Computed values

Ca2MoO4 (space group Pbca); r2SCAN+U; rms displacement along one axis at 0 K (Ca) 0.048 Å; rms displacement along one axis at 0 K (Mo) 0.031 Å; rms displacement along one axis at 0 K (O) 0.058 Å
Ba2GeTe2Se2 (space group P21/m, no. 11); r2SCAN+rVV10; nearest neighbours (Ge–Se) 2.36 Å; nearest neighbours (Ge–Te) 2.57 Å; nearest neighbours (Ba–Se) 3.30 Å